Calculated properties

## monoclinic Al2Zn5S8 (C2, monoclinic), element: S
r2SCAN, with a core hole results
mean S 2p3/2 BE (with core hole): 160.99 eV
range of S 2p3/2 core-level binding energies across sites: 1.10 eV